First-principles data

FeIrO6Y [P-31c, #163] by r2SCAN+U => in-plane electron effective mass m*ab 1.3 m₀, electron effective mass along the c axis 0.76 m₀
NaSrI2Br [P21/m] by r2SCAN+rVV10 => conduction-band effective mass along b 0.36 m₀, electron effective mass me* at 17° from the (001) normal 0.73 m₀, conduction-band effective mass at 17° from the a axis 1.2 m₀
Cl6FLi4V [R3m, #160] by r2SCAN+U => in-plane electron effective mass m*ab 8.1 m₀, electron effective mass along the c axis 9.1 m₀
CsK3O5Sb2 [Cm, #8] by DFT (r2SCAN) => conduction-band effective mass along b 1.6 m₀, electron effective mass me* at 8° to [101] 1.8 m₀, electron effective mass me* at 22° to [10−1] 2.5 m₀
tetragonal tungsten bronze Ba3O15Ta4Zr by DFT (r2SCAN) => in-plane electron effective mass m*ab 3.0 m₀, electron effective mass along the c axis 0.39 m₀
H8N4NaY [Cc, #9] by DFT (r2SCAN) => conduction-band effective mass along b 0.43 m₀, electron effective mass me* at 4° to [101] 0.48 m₀, electron effective mass me* at 7° to [10−1] 0.52 m₀
Cl6GeMnSn [P-31c, #163] by r2SCAN+U+rVV10 => in-plane electron effective mass m*ab 1.6 m₀, electron effective mass along the c axis 0.82 m₀
FeGa2Cl8 [C2/c] by r2SCAN+U+rVV10 => conduction-band effective mass along b 9.8 m₀